According to MACE-MPA-0+D3(BJ) (machine-learned potential), lanthanum yttrium sulfide (P3m1) has a bulk modulus of 67 GPa.
According to SevenNet-l3i5 (machine-learned potential), CoNi3Cu8 (Pm-3m) has a bulk modulus of 126 GPa.
At the SevenNet-0 (machine-learned potential) level, Ca3BaO (Pm-3m) shows a bulk modulus of 27 GPa.
At the PBE+D3(BJ) level, InGa3Te4 (P3m1) shows a bulk modulus of 26 GPa.
According to MACE-MPA-0 (machine-learned potential), Ni3Fe3Sn2 (P-6m2) has a bulk modulus of 136 GPa.
According to PBE, Y2SeTe2 (P-6m2) has a bulk modulus of 44 GPa.
At the PET-OMat-S (machine-learned potential) level, antiperovskite La3AlC shows a bulk modulus of 53 GPa.
At the SevenNet-0 (machine-learned potential) level, IrO2 (P42/mnm) shows a bulk modulus of 256 GPa.